Calculated properties

B-tantalum(V) oxide, point defect Cu_Ta / HSE06 (remark: less sure for a partly filled d or f shell; the host's gap is unsure; this method missed its lab check) / double donor level (2+/+) above Ev 1.16 eV / double donor level (2+/+) below Ec 3.60 eV / donor level (+/0) above Ev 1.42 eV / donor level (+/0) below Ec 3.34 eV / transition level (0/2−) above Ev 1.71 eV / transition level (0/2−) below Ec 3.05 eV